crystal & symmetry & system & method & remark & mh* (harmonic average over directions) [m_e] \\
\hline
beta-CuCNS & R3m & - & DFT (PBEsol) & - & 0.632 \\
VAlO3 & No. 11 & - & r²SCAN+D3(BJ) & not the ground state; doubtful & 2.894 \\
In2Ga2S3Se & - & isolated sheet & PBEsol+D3 & doubtful & 3.394 \\
MnS2O6F2 (manganese(II) fluorosulfate) & No. 147 & - & LDA+U & doubtful & 2.829 \\